First-principles data

With GGA-PBEsol, we obtain for LaRuGe (P4/nmm) a calculated band gap of 0.0 eV.

With r2SCAN+rVV10, we obtain for substitutional Te on the P site (site 1 of 2) in calcium monophosphide (P-62m) (1 in 18) a calculated gap between filled and empty levels of 0.000 eV.

With HSE, we obtain for substitutional Pt on the Au site (next to 4 Al, 1 Au and 5 Mn) in Mn2Au3Al (P4mm) (1 in 12) a density of states within about 0.4 eV of the Fermi level of 0.214 states/eV per atom, a spin polarisation near the Fermi level of 6.83 %, a net spin moment of the cell of 36.11 μB and a largest spin moment on one atom of 4.440 μB.

Calculations on a neutral Cr antisite on the Ir site (site 1 of 2) in TiCrIr6 (P-6m2) (24-atom cell) with r²SCAN yield a mean outward shift of the defect site's first shell of neighbours of -0.002 Å and a largest shift of a host atom of 0.065 Å.

Calculations on substitutional Fe on the Rh site (site 1 of 2) in NbRh (Pmma) (1 in 12) with HSE yield a substitution energy of 2.8 eV.

Calculations on a neutral Ga-on-P antisite (site 2 of 2) in GaAl6P4As3 (Imm2) (28-atom cell) with optPBE-vdW yield a calculated widest gap near the Fermi level of 0.374 eV and a calculated gap between filled and empty levels of 0.000 eV.

With rVV10, we obtain for Bi4SSeTe4 (Cm) an energy of formation of -0.3 eV/atom.

Calculations on MgZn3C4N8 (R-3m) with mBJ yield a hole mass (harmonic mean over directions) of 0.808 m_e.

Calculations on a two-dimensional structure of Ta2NbMo2S10 (Cm) (1 layer) with rVV10 yield an energy of formation of -1.0 eV/atom.

Calculations on the (100) facet of Pd4Au3Sn2 (C2/m) (8.4 Å film) with r2SCAN+SOC yield a work function of 4.6 eV.

With HSE, we obtain for AgCuHgSiSe4 (I-4) a calculated widest gap near the Fermi level of 0.924 eV and a calculated gap between filled and empty levels of 0.924 eV.

Calculations on Bi4SO3Te2 (C222) with SevenNet-l3i5 (machine-learned potential) yield a highest zone-centre vibration of the computed cell of 396.0 cm⁻¹.

With DFT-LDA, we obtain for B2 CoFe (Pm-3m) a density of states within about 0.4 eV of the Fermi level of 1.084 states/eV per atom, a spin polarisation near the Fermi level of -68.68 % and a largest spin moment on one atom of 2.655 μB. In experiments on CoFe (Pm-3m), the ordered moment is 3 μB (CuZn type, for Fe, ordered state).

With N12-SX, we obtain for Ni6BSn2 (Fm-3m) a density of states within about 0.4 eV of the Fermi level of 0.394 states/eV per atom.

With GGA-PBEsol, we obtain for substitutional Rh on the Au site in β-Ti3Au (1 in 8) a density of states within about 0.4 eV of the Fermi level of 1.119 states/eV per atom.

With r2SCAN+D3(BJ), we obtain for O substituting for N (site 1 of 6) in In5Al3N8 (Pm) (1 in 16) a substitution energy of -2.0 eV.

Calculations on YCo3Cu2 (P6/mmm) with r²SCAN yield a density of states within about 0.4 eV of the Fermi level of 0.653 states/eV per atom, a spin polarisation near the Fermi level of -43.32 % and a largest spin moment on one atom of 1.703 μB.

With GGA-PBEsol, we obtain for the (110) facet of SrAu3Sn2 (C2/m) (9.2 Å film) a surface energy of 0.7 J/m2.

Calculations on Sc2GeS (R-3m) with HSE (remark: doubtful: it includes the strain energy of another functional's geometry) yield an energy of formation of -1.5 eV/atom.

With r²SCAN, we obtain for CaPbCu2As2F2 (Imma) a calculated band gap of 0.0 eV.

Calculations on the (11-20) facet of Ta2VC2 (R-3m) (7.7 Å film) with HSE yield a density of states within about 0.2 eV of the Fermi level of 0.439 states/eV per atom.

With r²SCAN, we obtain for substitutional Lu on the La site in LaRuFeP2 (I-4m2) (1 in 5) a density of states within about 0.4 eV of the Fermi level of 0.510 states/eV per atom.

Calculations on substitutional Ga on the Si site (next to 2 Ge and 2 Si) in Si2GeSn (I212121) (1 in 16) with PET-OMat-S (machine-learned potential) yield a substitution energy of -0.1 eV.

Calculations on Y substituting for Zr in ZrNiCuSi2 (I-4m2) (1 in 5) with r²SCAN yield a substitution energy of -0.1 eV.